Simulation summary

1. (101)-oriented alpha-cristobalite SiO2 with 4.9 Q3 Si-OH surface sites per nm², band of the Si-O stretch of OH bonded to Si (mixed with the motion of the slab's own bonds; the lower in wavenumber of 2 such; 2 modes per cell) at the reacting site after the step O-H* + SiMe3(NEt2) → O-SiMe2(NEt2)* + CH4, cell area 1.6 nm²: DFT-PBEsol (remark: not checked against measurements; the product may have lower forms) absolute IR intensity A per cell (E-field perpendicular to the surface) 100 km/mol
2. Ru(0001), with a quarter layer of O in hcp hollows (2×2), band of the symmetric Ru-C stretch of CH3 bonded to three Ru (one mode per cell) at the reacting site after the step AlMe3 → AlMe2* + Me*, 1.0 nm² cell: rev-vdW-DF2 (remark: not checked against measurements; the product may have lower forms) absolute IR intensity A per cell (E-field perpendicular to the surface) 0.5 km/mol